Simulation summary

Compound, Case, Functional, Remark, Result
amorphous BN with sp² bonding, "reaction B-N + HF → B-F + H-N of one molecule with one B-N bond, for the bond with the lowest-energy transition state found", r2SCAN+rVV10, "barely checked against measurements; the glass is a bond-switching model; probably about 0.2 eV too low, to judge by coupled cluster on molecules; the molecule may have easier ways to react", activation barrier (from the molecule's lowest state beside the bond) 0.04 eV
"Si(111), with one H on each top Si atom", "etch step (*Si)Ge(OH)3 → *Si(OH) + Ge(OH)2(g) (Ge(OH)2 leaving), 1.15 nm² cell", ωB97M-V//r2SCAN+rVV10 with a CCSD(T) cluster correction, r2SCAN+rVV10 missed its lab check on barriers, activation barrier 1.23 eV; reverse barrier (from the adsorbed products) 1.16 eV
"amorphous SiO2 with 4.1 OH per nm², carrying the product of O-H* + Mo(PhEt)2 → O-Mo(PhEt)(PhEt·H)*", "reaction Mo(PhEt)(PhEt·H)* + H2 → Mo(PhEt·H)(H2)* + PhEt (with the co-reactant's H-H bond parted), in-plane cell area 1.45 nm²", ωB97M-V//r2SCAN+rVV10, not checked against measurements; a lower path may exist; one patch of a glass that a learned potential made; the precursor's own reaction is doubtful; the slab has a lower form, activation barrier (from the adsorbed state) 1.15 eV; transition-state energy (relative to the separated reactants) 1.06 eV
Si0.5Ge0.5(100) 2×1 with a single F bonded to each dimer atom, "etch step F2(g) → F (on a further Si) + F (on its neighbour Ge and a further Si), with the surface's Ge-Si parted (the first reaction of F2 near the Ge-Ge back bond of (*Ge)GeF3; once the site has reacted with 2 F2), 1.22 nm² slab cell", HSE06-D3(BJ)//r2SCAN+rVV10, r2SCAN+rVV10 missed its lab check on barriers; another bond may react more easily; one random arrangement of the alloy; the saddle may be that of another motion, activation barrier (from the adsorbed state) -0.01 eV; transition-state energy (relative to the separated reactants) 0.01 eV; reverse barrier 5.51 eV; overall barrier (largest rise from any state to a later one) 0.02 eV
β-phase Si3N4(0001) with surface group densities of 6.0 nm⁻² (NH2) and 6.0 nm⁻² (NH), "reaction N-WF5* + NH3 → N-WF4(NH2)* + HF (co-reactant's ligand exchange; following N-H* + WF6 → N-WF5* + HF; the grafted W is bonded to one N of the surface; one surface proton has also moved), in-plane supercell area 1.50 nm²", ωB97M-V//r2SCAN+rVV10, r2SCAN+rVV10 missed its lab check on barriers, "activation barrier (from the adsorbed state) 0.88 eV; transition-state energy (relative to the separated reactants) 0.39 eV; reverse barrier (from the adsorbed products) 0.28 eV; overall barrier (largest rise from any state to a later one, desorption included) 1.12 eV"
clean TiN(100), "reaction Ru(EtCp)(dmpd) → Ru(EtCp)* + dmpd* (Ru(EtCp)(dmpd) = (2,4-dimethylpentadienyl)(ethylcyclopentadienyl)ruthenium) at a full inhibitor layer of acetylacetone (enol) (bound by Hacac → C5H7O2* + ½ H2; 3.4 per nm²), less one molecule per cell,, in-plane cell area 1.78 nm²", optB88-vdW//r2SCAN+rVV10, "not checked against measurements; from a constrained structure, not a true saddle; its electronic state is in doubt", activation barrier (from the adsorbed state) 5.05 eV
clean NiAl(110), "reaction Hf(NMe2)4 → Hf(NMe2)3* + NMe2* (Hf(NMe2)4 = tetrakis(dimethylamido)hafnium) at a full inhibitor layer of aniline (bound by aniline → C6H6N* + ½ H2; 4.3 per nm²), less one molecule per cell,, in-plane cell area 0.92 nm²", rev-vdW-DF2//r2SCAN+rVV10, "not checked against measurements; a structure isn't fully relaxed; a surface atom is drawn up, over an unknown barrier; crowded by its periodic images; from a constrained structure, not a true saddle", activation barrier (from the adsorbed state) 2.68 eV
glassy Si4O5N2, "reaction Si-O + H2O → Si-OH + H-O of one molecule with one Si-O bond, for the bond with the lowest-energy transition state found", rev-vdW-DF2 on r2SCAN+rVV10 geometries, "barely checked against measurements; a learned potential made the glass; probably about 0.2 eV too low, to judge by coupled cluster on molecules", activation barrier (from the molecule's lowest state beside the bond) 0.22 eV
"amorphous MoO3 slab with a surface OH density of 4.1 per nm², modeling the native oxide on molybdenum", "reaction O-H* + Hf(MeCp)2Me(OMe) → O-Hf(MeCp)2(OMe)* + CH4 (Hf(MeCp)2Me(OMe) = methoxo(methyl)bis(methylcyclopentadienyl)hafnium), in-plane cell area 1.46 nm²", optB88-vdW//r2SCAN+rVV10, "r2SCAN+rVV10 missed its lab check on barriers; a lower, reacted state exists; an electron probably moves on adsorption; from a constrained structure, not a true saddle; one patch of a glass that a learned potential made", activation barrier (from the adsorbed state) 0.78 eV
"amorphous Si2N2O functionalized with NH2 at 1.7/nm², OH at 3.4/nm² and NH at 3.4/nm²", "reaction N-H* + HfCl4 → N-HfCl3* + HCl, in-plane cell area 1.18 nm²", ωB97M-V//r2SCAN+rVV10, r2SCAN+rVV10 missed its lab check on barriers; a lower path may exist; includes a surface proton's move; its edge-sharing tetrahedra may be unusually reactive; one patch of a glass that a learned potential made; the slab has a lower form, activation barrier (from the adsorbed state) 1.69 eV
glassy MgAl2O4, "reaction Al-O + H2O → Al-OH + H-O of one molecule with one Al-O bond, one representative 1.91 Å bond forming angles of 91°, 95° and 166° at O, with 6 O ligands on the attacked Al and 3 Al and 1 Mg on the leaving O", r2SCAN+rVV10, "barely checked against measurements; a learned potential made the glass; other bonds change too; probably about 0.2 eV too low, to judge by coupled cluster on molecules; the search is unsure in glasses with a metal; includes the molecule's move from another atom, where it may react more easily", activation barrier (from the molecule's lowest state beside the bond) 2.68 eV
amorphous HfO2 with 6.7×10¹⁴ OH/cm², "reaction MoO2Cl2 → MoO2Cl* + Cl*, in-plane cell area 1.19 nm²", rev-vdW-DF2//r2SCAN+rVV10, r2SCAN+rVV10 missed its lab check on barriers; a higher saddle may lie on the way; one patch of a glass that a learned potential made; other bonds change too; the saddle may be that of another motion, activation barrier (from the adsorbed state) 0.16 eV; transition-state energy (relative to the separated reactants) -1.35 eV
"H-terminated Si0.75Ge0.25(001)-(2×1) apart from the reaction site, pseudomorphically strained to Si (−1.0%)", "reaction SiH2Cl2(g) → SiH2Cl* + Cl* (dissociative adsorption; SiH2Cl goes to the Ge atom and Cl to the Si atom) at the two atoms of one dimer (bare Si and bare Ge), in-plane supercell area 2.36 nm²", ωB97M-V//r2SCAN+rVV10, r2SCAN+rVV10 missed its lab check on barriers; a barrierless path may exist; one random arrangement of the alloy, activation barrier (from the adsorbed state) 0.23 eV; transition-state energy (relative to the separated reactants) -0.33 eV; reverse barrier 1.94 eV; overall barrier (largest rise from any state to a later one) 0.23 eV
(2×1)-reconstructed Ge(100) surface with each dimer atom capped by a single Br, "etch step (*Ge)2(*GeBr)GeBr + HBr(g) → (*Ge)2GeBr2 + *GeHBr (HBr breaking the Ge-Ge dimer bond), A_cell = 1.28 nm²", HSE06-D3(BJ)//r2SCAN+rVV10, r2SCAN+rVV10 missed its lab check on barriers, activation barrier (from the adsorbed state) 1.88 eV; transition-state energy (relative to the separated reactants) 1.65 eV; reverse barrier 1.30 eV; overall barrier (largest rise from any state to a later one) 1.88 eV
H-terminated In0.25Ga0.75N(000-1), "reaction Mg(C5H5)2(g) + H* → MgC5H5* + C5H6(g) (exchange with a surface group; the molecule's C atom bonds to the surface group's H atom, and the rest of the molecule stays on the surface) at a surface N atom, H coverage of 3/4 monolayer, surface supercell of 1.11 nm²", ωB97M-V//r2SCAN+rVV10, not checked against measurements; a higher saddle may lie on the way; a lower path may exist; one random arrangement of the alloy, "activation barrier (from the adsorbed state) 2.75 eV; transition-state energy (relative to the separated reactants) 1.45 eV; reverse barrier (from the adsorbed products) 1.92 eV; overall barrier (largest rise from any state to a later one, desorption included) 2.75 eV"
clean Ru(0001) surface, "reaction Ru(acac)2(CO)2 → Ru(acac)(CO)2* + acac* (Ru(acac)2(CO)2 = bis(acetylacetonato)dicarbonylruthenium), in-plane cell area 1.57 nm²", r2SCAN+rVV10, this method missed its lab check on barriers; a higher saddle may lie on the way; crowded by its periodic images; the adsorbed molecule has a nearly broken bond, activation barrier (from the adsorbed state) 0.82 eV